H3PO4-mediated Si–N bond cleavage in the Si(NH2)3-NH2 cluster model of SiN_x in water, 3 further explicit waters, etchant at 1 mol/L, associative path by ωB97M-V/SMD//B3LYP-D4 (remark: this method missed its lab check; the change with temperature is unreliable; ωB97M-V's Si-N barriers are far below those from measured etch rates) → Gibbs energy barrier at 80 °C (largest rise from the reactants or any minimum reached first) 41.7 kJ/mol, log10 of the Eyring rate per bond in s⁻¹ (80 °C, 1 mol/L of etchant) 6.7, Gibbs energy barrier at 160 °C (largest rise from the reactants or any minimum reached first) 42.6 kJ/mol, log10 of the Eyring rate per bond in s⁻¹ (160 °C, 1 mol/L of etchant) 7.8
the aqueous cleavage of the Si-C bond of Si(OSiH3)(OH)2-CH3 (a cluster model of a low-k organosilicate) by HF2⁻, 3 further explicit waters, etchant at 1 mol/L, associative path by ωB97M-V/SMD//B3LYP-D4 (remark: this method missed its lab check; the change with temperature is unreliable) → Gibbs energy barrier at 80 °C (largest rise from the reactants or any minimum reached first) 163.5 kJ/mol, log10 of the Eyring rate per bond in s⁻¹ (80 °C, 1 mol/L of etchant) -11.3
HF-mediated Si–O bond scission in the SiO2 model cluster SiF3-OSi(OH)3 in water, 3 further explicit waters, etchant at 1 mol/L, associative path by ωB97M-V/SMD//B3LYP-D4 (remark: this method missed its lab check; the change with temperature is unreliable) → Gibbs energy barrier at 80 °C (largest rise from the reactants or any minimum reached first) 34.9 kJ/mol, log10 of the Eyring rate per bond in s⁻¹ (80 °C, 1 mol/L of etchant) 7.7
the aqueous cleavage of the Si-Si bond of SiH2(OH)-SiH2PH2 (a cluster model of phosphorus-doped silicon) by HF, 3 further explicit waters, etchant at 1 mol/L, associative path by ωB97M-V/SMD//B3LYP-D4 (remark: this method missed its lab check; the change with temperature is unreliable) → Gibbs energy barrier at 80 °C (largest rise from the reactants or any minimum reached first) 92.7 kJ/mol, log10 of the Eyring rate per bond in s⁻¹ (80 °C, 1 mol/L of etchant) -0.8
aqueous-phase Si–C bond cleavage by H2O in Si(CH2SiH3)F2-CH2SiH3 (SiC or SiCO cluster model), 3 further explicit waters, in pure water, direct path with no adduct by ωB97M-V/SMD//B3LYP-D4 (remark: this method missed its lab check; the change with temperature is unreliable) → Gibbs energy barrier at 80 °C (largest rise from the reactants or any minimum reached first) 180.1 kJ/mol, log10 of the Eyring rate per bond in s⁻¹ (80 °C, in pure water) -13.8, Gibbs energy barrier at 160 °C (largest rise from the reactants or any minimum reached first) 194.5 kJ/mol, log10 of the Eyring rate per bond in s⁻¹ (160 °C, in pure water) -10.5
the aqueous cleavage of the W-O bond of WO2(OH)-OWO2OH (a cluster model of WO3) by water, 3 further explicit waters, in pure water, hydrolysis by ωB97M-V/SMD//B3LYP-D4 (remark: this method missed its lab check; the change with temperature is unreliable; the metal has fewer neighbors than in many solids, so may react far more easily than its film; the metal may hold too few waters; ωB97M-V's barriers on metals are below measured ones; forms with a further bridge, which can be much lower, were left out) → Gibbs energy barrier at 80 °C (largest rise from the reactants or any minimum reached first) 53.4 kJ/mol, log10 of the Eyring rate per bond in s⁻¹ (80 °C, in pure water) 5.0, Gibbs energy barrier at 160 °C (largest rise from the reactants or any minimum reached first) 55.7 kJ/mol, log10 of the Eyring rate per bond in s⁻¹ (160 °C, in pure water) 6.2
B-O bond breaking by aqueous H2SO4 etchant in a B(OH)2-OSi(OH)3 cluster model of BSG (borosilicate glass), 3 further explicit waters, etchant at 1 mol/L, its parts already together, associative path by ωB97M-V/SMD//B3LYP-D4 (remark: this method missed its lab check; the change with temperature is unreliable) → Gibbs energy barrier at 80 °C (largest rise from the reactants or any minimum reached first) 72.3 kJ/mol, log10 of the Eyring rate per bond in s⁻¹ (80 °C, 1 mol/L of preassociated etchant) 2.2, Gibbs energy barrier at 160 °C (largest rise from the reactants or any minimum reached first) 90.5 kJ/mol, log10 of the Eyring rate per bond in s⁻¹ (160 °C, 1 mol/L of preassociated etchant) 2.0
the aqueous cleavage of the Zr-O bond of ZrF3-OZr(OH)3 (a cluster model of ZrO2) by H2O2 (keeping its O-O bond), 3 further explicit waters, etchant at 1 mol/L, a path on which the metal first binds the new group by ωB97M-V/SMD//B3LYP-D4 (remark: this method missed its lab check; the change with temperature is unreliable; the metal has fewer neighbors than in many solids, so may react far more easily than its film; the metal may hold too few waters; ωB97M-V's barriers on metals are below measured ones; forms with a further bridge, which can be much lower, were left out) → Gibbs energy barrier at 80 °C (largest rise from the reactants or any minimum reached first) 45.4 kJ/mol, log10 of the Eyring rate per bond in s⁻¹ (80 °C, 1 mol/L of etchant) 6.1
the aqueous cleavage of the Si-F bond of Si(SiH3)3-F (a cluster model of silicon after a halogen's etch) by water (helped by NH4⁺), 3 further explicit waters, etchant at 1 mol/L, direct path with no adduct by ωB97M-V/SMD//B3LYP-D4 (remark: this method missed its lab check; the change with temperature is unreliable) → Gibbs energy barrier at 80 °C (largest rise from the reactants or any minimum reached first) 91.8 kJ/mol, log10 of the Eyring rate per bond in s⁻¹ (80 °C, 1 mol/L of etchant) -0.7
Si–O bond cleavage in Si(OH)2F-OSi(OH)3 (SiO2 cluster model) by HF2⁻ and NH4⁺ in aqueous solution, 3 further explicit waters, etchant at 1 mol/L, its parts already together, associative path by ωB97M-V/SMD//B3LYP-D4 (remark: this method missed its lab check; the change with temperature is unreliable) → Gibbs energy barrier at 80 °C (largest rise from the reactants or any minimum reached first) 54.3 kJ/mol, log10 of the Eyring rate per bond in s⁻¹ (80 °C, 1 mol/L of preassociated etchant) 4.8
Si-O scission by OH⁻ (aqueous, HSQ cluster model SiH(OSiH3)2-OSiH3), 3 further explicit waters, etchant at 1 mol/L, associative path by ωB97M-V/SMD//B3LYP-D4 (remark: this method missed its lab check; the change with temperature is unreliable) → Gibbs energy barrier at 80 °C (largest rise from the reactants or any minimum reached first) 49.7 kJ/mol, log10 of the Eyring rate per bond in s⁻¹ (80 °C, 1 mol/L of etchant) 5.5
aqueous Ge-Si scission with OH⁻ as the etching species (GeH2(OH)-SiH3 cluster for SiGe), 3 further explicit waters, etchant at 1 mol/L, associative path by ωB97M-V/SMD//B3LYP-D4 (remark: this method missed its lab check; the change with temperature is unreliable; ωB97M-V's barriers for Ge and SiGe are far above those from measured etch rates) → Gibbs energy barrier at 80 °C (largest rise from the reactants or any minimum reached first) 96.5 kJ/mol, log10 of the Eyring rate per bond in s⁻¹ (80 °C, 1 mol/L of etchant) -1.4
the aqueous cleavage of the Si-O bond of Si(OSiH3)2(OH)-OSiH3 (a cluster model of SiO2) by water (helped by H3PO4), 3 further explicit waters, etchant at 1 mol/L, associative path by ωB97M-V/SMD//B3LYP-D4 (remark: this method missed its lab check; the change with temperature is unreliable) → Gibbs energy barrier at 80 °C (largest rise from the reactants or any minimum reached first) 84.5 kJ/mol, log10 of the Eyring rate per bond in s⁻¹ (80 °C, 1 mol/L of etchant) 0.4, Gibbs energy barrier at 160 °C (largest rise from the reactants or any minimum reached first) 102.9 kJ/mol, log10 of the Eyring rate per bond in s⁻¹ (160 °C, 1 mol/L of etchant) 0.5
HF-mediated Zr–O bond scission in the ZrO2 model cluster ZrF3-OZr(OH)3 in water, 3 further explicit waters, etchant at 1 mol/L, a path on which the metal first binds the new group by ωB97M-V/SMD//B3LYP-D4 (remark: this method missed its lab check; the change with temperature is unreliable; another path, with a much lower barrier, may be taken instead; the metal has fewer neighbors than in many solids, so may react far more easily than its film; the metal may hold too few waters; ωB97M-V's barriers on metals are below measured ones; forms with a further bridge, which can be much lower, were left out) → Gibbs energy barrier at 80 °C (largest rise from the reactants or any minimum reached first) 57.6 kJ/mol, log10 of the Eyring rate per bond in s⁻¹ (80 °C, 1 mol/L of etchant) 4.3
aqueous cleavage of the Ga-O bond of Ga(OH)2(H2O)-OZn(OH)(H2O)2 (a cluster model of an oxide of In, Ga, Zn or Sn, such as IGZO or ITO) by F⁻, 3 further explicit waters, etchant at 1 mol/L, a path on which the metal first binds the new group by ωB97M-V/SMD//B3LYP-D4 (remark: this method missed its lab check; the change with temperature is unreliable; the metal has fewer neighbors than in many solids, so may react far more easily than its film; the metal may hold too few waters; ωB97M-V's barriers on metals are below measured ones; forms with a further bridge, which can be much lower, were left out) → Gibbs energy barrier at 80 °C (largest rise from the reactants or any minimum reached first) 40.3 kJ/mol, log10 of the Eyring rate per bond in s⁻¹ (80 °C, 1 mol/L of etchant) 6.9
cleavage of the Si-N bond in Si(NH2)2F-NHSiH3 (a Si3N4 model cluster) by aqueous F⁻, 2 further explicit waters, etchant at 1 mol/L, associative path by ωB97M-V/SMD//B3LYP-D4 (remark: this method missed its lab check; the change with temperature is unreliable; ωB97M-V's Si-N barriers are far below those from measured etch rates) → Gibbs energy barrier at 80 °C (largest rise from the reactants or any minimum reached first, even off the path) 82.3 kJ/mol, log10 of the Eyring rate per bond in s⁻¹ (80 °C, 1 mol/L of etchant) 0.7
the aqueous cleavage of the Si-H bond of Si(OSiH3)3-H (a cluster model of silicon's native oxide) by acid hydrolysis with H3O⁺, 3 further explicit waters, etchant at 1 mol/L, associative path by ωB97M-V/SMD//B3LYP-D4 (remark: this method missed its lab check; the change with temperature is unreliable; probably too high, as the hydronium must stay beside the bond) → Gibbs energy barrier at 80 °C (largest rise from the reactants or any minimum reached first) 153.8 kJ/mol, log10 of the Eyring rate per bond in s⁻¹ (80 °C, 1 mol/L of etchant) -9.9, Gibbs energy barrier at 160 °C (largest rise from the reactants or any minimum reached first) 171.9 kJ/mol, log10 of the Eyring rate per bond in s⁻¹ (160 °C, 1 mol/L of etchant) -7.8
Si–O bond cleavage in Si(OH)2F-OSiH3 (SiO2 cluster model) by HF2⁻ and NH4⁺ in aqueous solution, 3 further explicit waters, etchant at 1 mol/L, its parts already together, associative path by ωB97M-V/SMD//B3LYP-D4 (remark: this method missed its lab check; the change with temperature is unreliable) → Gibbs energy barrier at 80 °C (largest rise from the reactants or any minimum reached first) 52.5 kJ/mol, log10 of the Eyring rate per bond in s⁻¹ (80 °C, 1 mol/L of preassociated etchant) 5.1
aqueous oxidation of the Si-Si bond of SiH(GeH3)(SiH3)-SiH3 (a cluster model of SiGe) by HO2⁻, 3 further explicit waters, etchant at 1 mol/L, multistep oxidation by ωB97M-V/SMD//B3LYP-D4 (remark: this method missed its lab check; the change with temperature is unreliable) → Gibbs energy barrier at 80 °C (largest rise from the reactants or any minimum reached first) 57.8 kJ/mol, log10 of the Eyring rate per bond in s⁻¹ (80 °C, 1 mol/L of etchant) 4.3
hydrolytic Si–O bond scission of Si(OH)F2-OH by H3O⁺ in aqueous acid, 3 further explicit waters, etchant at 1 mol/L, associative path by ωB97M-V/SMD//B3LYP-D4 (remark: this method missed its lab check; the change with temperature is unreliable; probably too high, as the hydronium must stay beside the bond) → Gibbs energy barrier at 80 °C (largest rise from the reactants or any minimum reached first) 69.3 kJ/mol, log10 of the Eyring rate per bond in s⁻¹ (80 °C, 1 mol/L of etchant) 2.6, Gibbs energy barrier at 160 °C (largest rise from the reactants or any minimum reached first) 85.2 kJ/mol, log10 of the Eyring rate per bond in s⁻¹ (160 °C, 1 mol/L of etchant) 2.7
HF2⁻-induced Al–O cleavage of the anionic aluminum silicate cluster model [Al(OH)3-OSi(OH)3]⁻ in water, 3 further explicit waters, etchant at 1 mol/L, a path on which the metal first binds the new group by ωB97M-V/SMD//B3LYP-D4 (remark: this method missed its lab check; the change with temperature is unreliable; continuum solvation is poor at so high a charge; the metal has fewer neighbors than in many solids, so may react far more easily than its film; the metal may hold too few waters; ωB97M-V's barriers on metals are below measured ones; forms with a further bridge, which can be much lower, were left out) → Gibbs energy barrier at 80 °C (largest rise from the reactants or any minimum reached first) 44.2 kJ/mol, log10 of the Eyring rate per bond in s⁻¹ (80 °C, 1 mol/L of etchant) 6.3
the aqueous cleavage of the Si-O bond of SiH(OH)2-OSiH3 (a cluster model of hydrogen silsesquioxane) by F⁻, 3 further explicit waters, etchant at 1 mol/L, associative path by ωB97M-V/SMD//B3LYP-D4 (remark: this method missed its lab check; the change with temperature is unreliable) → Gibbs energy barrier at 80 °C (largest rise from the reactants or any minimum reached first) 65.3 kJ/mol, log10 of the Eyring rate per bond in s⁻¹ (80 °C, 1 mol/L of etchant) 3.2
aqueous-phase reaction of Si(CH3)3-OCH2CH3 with water that breaks the Si–O bond, 3 further explicit waters, in pure water, direct path with no adduct by ωB97M-V/SMD//B3LYP-D4 (remark: this method missed its lab check; the change with temperature is unreliable) → Gibbs energy barrier at 80 °C (largest rise from the reactants or any minimum reached first) 154.6 kJ/mol, log10 of the Eyring rate per bond in s⁻¹ (80 °C, in pure water) -10.0, Gibbs energy barrier at 160 °C (largest rise from the reactants or any minimum reached first) 169.0 kJ/mol, log10 of the Eyring rate per bond in s⁻¹ (160 °C, in pure water) -7.4
reaction in which the OH⁻ anion in water splits the Si–N bond of SiF-NH at one vertex of a Si4(NH)6 cage mimicking silicon nitride (all other vertices bearing H), 3 further explicit waters, etchant at 1 mol/L, associative path by ωB97M-V/SMD//B3LYP-D4 (remark: this method missed its lab check; the change with temperature is unreliable; ωB97M-V's Si-N barriers are far below those from measured etch rates) → Gibbs energy barrier at 80 °C (largest rise from the reactants or any minimum reached first) 62.6 kJ/mol, log10 of the Eyring rate per bond in s⁻¹ (80 °C, 1 mol/L of etchant) 3.6
breaking of the Ge-Si bond in a cluster model of SiGe, GeH(SiH3)F-SiH3, on reaction with F⁻ in the aqueous phase, 3 further explicit waters, etchant at 1 mol/L, associative path by ωB97M-V/SMD//B3LYP-D4 (remark: this method missed its lab check; the change with temperature is unreliable; ωB97M-V's barriers for Ge and SiGe are far above those from measured etch rates) → Gibbs energy barrier at 80 °C (largest rise from the reactants or any minimum reached first) 154.2 kJ/mol, log10 of the Eyring rate per bond in s⁻¹ (80 °C, 1 mol/L of etchant) -9.9
the aqueous cleavage of the Si-N bond of SiF3-NHSiH3 (a cluster model of silicon nitride) by F⁻ with NH4⁺, 3 further explicit waters, etchant at 1 mol/L, its parts already together, associative path by ωB97M-V/SMD//B3LYP-D4 (remark: this method missed its lab check; the change with temperature is unreliable; ωB97M-V's Si-N barriers are far below those from measured etch rates) → Gibbs energy barrier at 80 °C (largest rise from the reactants or any minimum reached first) 38.9 kJ/mol, log10 of the Eyring rate per bond in s⁻¹ (80 °C, 1 mol/L of preassociated etchant) 7.1
aqueous oxidation of the Si-Si bond of SiH-Si across the dimer of a nine-atom cage cut from Si(100) and capped with H (a cluster model of silicon) by peracetic acid, 3 further explicit waters, etchant at 1 mol/L, one-step oxidation by ωB97M-V/SMD//B3LYP-D4 (remark: this method missed its lab check; the change with temperature is unreliable) → Gibbs energy barrier at 80 °C (largest rise from the reactants or any minimum reached first) 122.2 kJ/mol, log10 of the Eyring rate per bond in s⁻¹ (80 °C, 1 mol/L of etchant) -5.2
aqueous cleavage of the In-O bond of In(OH)2(H2O)-OZn(OH)(H2O)2 (a cluster model of an oxide of In, Ga, Zn or Sn, such as IGZO or ITO) by H2O2 (keeping its O-O bond), 3 further explicit waters, etchant at 1 mol/L, a path on which the metal first binds the new group by ωB97M-V/SMD//B3LYP-D4 (remark: this method missed its lab check; the change with temperature is unreliable; the metal has fewer neighbors than in many solids, so may react far more easily than its film; the metal may hold too few waters; ωB97M-V's barriers on metals are below measured ones; forms with a further bridge, which can be much lower, were left out) → Gibbs energy barrier at 80 °C (largest rise from the reactants or any minimum reached first) 49.6 kJ/mol, log10 of the Eyring rate per bond in s⁻¹ (80 °C, 1 mol/L of etchant) 5.5
germanium–hydrogen bond cleavage by HF in aqueous media for germanium modeled as a GeH(GeH3)(OH)–H cluster, 3 further explicit waters, etchant at 1 mol/L, direct path with no adduct by ωB97M-V/SMD//B3LYP-D4 (remark: this method missed its lab check; the change with temperature is unreliable; ωB97M-V's barriers for Ge and SiGe are far above those from measured etch rates) → Gibbs energy barrier at 80 °C (largest rise from the reactants or any minimum reached first) 133.8 kJ/mol, log10 of the Eyring rate per bond in s⁻¹ (80 °C, 1 mol/L of etchant) -6.9
the aqueous cleavage of the Si-C bond of Si(OSiH3)3-CH3 (a cluster model of a low-k organosilicate) by OH⁻, 3 further explicit waters, etchant at 1 mol/L, associative path by ωB97M-V/SMD//B3LYP-D4 (remark: this method missed its lab check; the change with temperature is unreliable; B3LYP-D4 and ωB97M-V disagree, so the saddle may be misplaced) → Gibbs energy barrier at 80 °C (largest rise from the reactants or any minimum reached first) 144.9 kJ/mol, log10 of the Eyring rate per bond in s⁻¹ (80 °C, 1 mol/L of etchant) -8.6
H3O⁺-assisted cleavage of the Si–N bond of Si(NHSiH3)2(NH2)-NHSiH3 (a Si3N4 model cluster) by HF in water, 3 further explicit waters, etchant at 1 mol/L, its parts already together, associative path by ωB97M-V/SMD//B3LYP-D4 (remark: this method missed its lab check; the change with temperature is unreliable; probably overstates the barrier, as another protonated group would leave first; ωB97M-V's Si-N barriers are far below those from measured etch rates) → Gibbs energy barrier at 80 °C (largest rise from the reactants or any minimum reached first) 30.6 kJ/mol, log10 of the Eyring rate per bond in s⁻¹ (80 °C, 1 mol/L of preassociated etchant) 8.3
aqueous cleavage of the Si-O bond of SiF3-OSO2OH (a cluster model of SiO2 in sulfuric acid) by acid hydrolysis with H3O⁺, 3 further explicit waters, etchant at 1 mol/L, associative path by ωB97M-V/SMD//B3LYP-D4 (remark: this method missed its lab check; the change with temperature is unreliable; a lower path may exist; probably too high, as the hydronium must stay beside the bond) → Gibbs energy barrier at 80 °C (largest rise from the reactants or any minimum reached first) 29.5 kJ/mol, log10 of the Eyring rate per bond in s⁻¹ (80 °C, 1 mol/L of etchant) 8.5, Gibbs energy barrier at 160 °C (largest rise from the reactants or any minimum reached first) 47.2 kJ/mol, log10 of the Eyring rate per bond in s⁻¹ (160 °C, 1 mol/L of etchant) 7.3